Simulation summary

Ba$_{3}$SrAu$_{2}$O (C2/m), +1% [010] uniaxial strain by MACE-MPA-0 (machine-learned potential) => E$_{strain}$ 0.392 meV per atom, uniaxial stress (tension positive) 0.374 GPa
Ta$_{2}$Se$_{3}$ (P2$_{1}$/m), under biaxial strain of +3% in the (001) plane by DFT-r2SCAN => average DOS within approximately ±0.2 eV of the Fermi level 0.391 states/eV per atom, E$_{strain}$ 11.28 meV per atom, average in-plane stress (tensile positive) 2.845 GPa
C$_{2}$H$_{10}$N$_{2}$Te$_{5}$ (P2$_{1}$2$_{1}$2) by HSE06+D3(BJ) => theoretical bandgap energy 0.0 eV
BaPbSc$_{4}$O$_{8}$ (Pm) by SevenNet-l3i5 (machine-learned potential) => G$_{VRH}$ 17.29 GPa, aggregate Young's modulus Y (VRH) 45.73 GPa, Poisson's ratio (Hill) 0.323, longitudinal sound velocity v$_{l}$ (polycrystalline) 4.024 km s⁻¹, S-wave velocity of the polycrystalline material 2.059 km s⁻¹, Debye temperature (elastic) 257.4 K